DFT results

At the r²SCAN+rVV10 level, the NbRu(111)/BaCu₂S₂(100) interface shows a shortest nearest-neighbor distance across the interface of 2.33 Å and an interface dipole potential step ΔV of -0.000808 eV.